Simulation summary

formula & symmetry & case & theory & net spin moment [Bohr magnetons per atom] \\
\hline
CrSeS & P3m1 & - & rev-vdW-DF2 & 0.71 \\
GaMn₆ZrGe₅ & P-6m2, #187 & - & vdW-DF-cx & 0.87 \\
Al₂Mn₃PdZr₂ & P3m1, #156 & +1.6% biaxial strain parallel to (10-10), zero out-of-plane strain & r²SCAN & 1.26 \\
PbMoF6 & Fm-3m & - & HSE & 0.25 \\
Ag₃FeF₇ & Cmmm, #65 & +5.4% [100]/[001] shear strain & LAK & 0.36 \\
Fe₃Ta₄ & P6/mmm, #191 & - & GGA-PBEsol & 0.56 \\
Al₃Pt₄ErSr₂ & P-4m2, #115 & - & GGA-PBEsol & 0.26 \\
τ-manganese aluminum & - & - & HSE & 1.84 \\